Simulation summary

| compound | system | functional | breaking molybdenum–fluorine bond distance [Å] | Mayer bond order for the Mo-F bond being cleaved | breaking hydrogen–oxygen bond distance [Å] | Mayer bond order for the H-O bond being cleaved | forming Mo–O bond length [Å] | MBO of the forming Mo–O bond |
|---|---|---|---|---|---|---|---|---|
| MoF5 + H2O2 → Mo(OOH)F4 + HF TS (protolysis, gas phase) | along the doublet reaction coordinate | ωB97X-D3(BJ) | 2.14 | 0.46 | 1.26 | 0.40 | 2.01 | 0.80 |